Computed values

According to r2SCAN+rVV10, Al(100) [Fm-3m]/SnSe(010) [Cmcm] (remark: this method failed a lab check: work of separation) has a work per unit area to separate the interface into two free surfaces of 0.633 J/m2. At the r2SCAN+rVV10 level, MgF2(110) [P4_2/mnm]/BAsO4(100) [I-4] shows a work per unit area to separate the interface into two free surfaces of 0.762 J/m2, a shortest distance across the interface of 1.49 Å and an interfacial dipole of -0.275 eV. According to r2SCAN+rVV10, HfS2(0001) [P-3m1]/PtS(110) [P4_2/mmc], coincidence cell 2 has a work per unit area to separate the interface into two free surfaces of 0.440 J/m2, a shortest distance across the interface of 2.41 Å and an interfacial dipole of -0.771 eV. According to r2SCAN+rVV10, TlF3(101) [Pnma]/Si(111) [Fd-3m] has a work per unit area to separate the interface into two free surfaces of 3.42 J/m2, a shortest distance across the interface of 1.60 Å and an interfacial dipole of 1.99 eV. At the r2SCAN+rVV10 level, GaF3(10-14) [R-3c]/MgNb2O6(010) [Pbcn] shows a work per unit area to separate the interface into two free surfaces of 1.36 J/m2, a shortest distance across the interface of 1.92 Å and an interfacial dipole of 2.93 eV. At the r2SCAN+rVV10 level, Nd(0001) [P6_3/mmc]/CaO(100) [Fm-3m] (remark: this method failed a lab check: work of separation) shows a work per unit area to separate the interface into two free surfaces of 0.932 J/m2. According to r2SCAN+rVV10, BeO(10-10) [P6_3mc]/GeS(100) [Pnma] has a work per unit area to separate the interface into two free surfaces of 0.416 J/m2, a shortest distance across the interface of 2.85 Å and an interfacial dipole of -0.525 eV. At the r2SCAN+rVV10 level, NaCl(100) [Fm-3m]/MoS2(0001) [P6_3/mmc] shows a work per unit area to separate the interface into two free surfaces of 0.246 J/m2, a shortest distance across the interface of 3.56 Å and an interfacial dipole of 0.0838 eV. According to r2SCAN+rVV10, LuN(100) [Fm-3m]/Sc2O3(100) [Ia-3] has a work per unit area to separate the interface into two free surfaces of 1.37 J/m2, a shortest distance across the interface of 2.09 Å and an interfacial dipole of 0.408 eV. According to r2SCAN+rVV10, SrF2(110) [Fm-3m]/MgTe2O5(110) [Pbcn], coincidence cell 2 has a work per unit area to separate the interface into two free surfaces of 0.777 J/m2, a shortest distance across the interface of 1.90 Å and an interfacial dipole of -1.22 eV. At the r2SCAN+rVV10 level, KBr(110) [Fm-3m]/YPtSb(110) [F-43m], coincidence cell 2 shows a work per unit area to separate the interface into two free surfaces of 0.895 J/m2, a shortest distance across the interface of 3.15 Å and an interfacial dipole of -1.64 eV. At the r2SCAN+rVV10 level, F-43m AlSb(110) on F-43m GaSb(110) shows a work per unit area to separate the interface into two free surfaces of 1.45 J/m2, a shortest distance across the interface of 2.65 Å and an interfacial dipole of -0.0404 eV.